Compound, System, Theory, Remark, Mean S–Si bond distance between adsorbate and surface [Å], Mean Bader (QTAIM) charge of a molecule's largest adsorbed fragment [e], Change in the cell's dipole moment from the uninhibited surface (positive if its positive end points outward) [e Å]
"Si(100)-(2×1), with one OH and one H on each dimer, and every OH on the same side of the row", "inhibitor layer of butanethiol (bound by BuSH + OH* → C4H9S* + H2O), 1.18 nm² cell, 0.8 molecules per nm²", r2SCAN+rVV10, this layer may not form, 2.15, -0.67, 0.06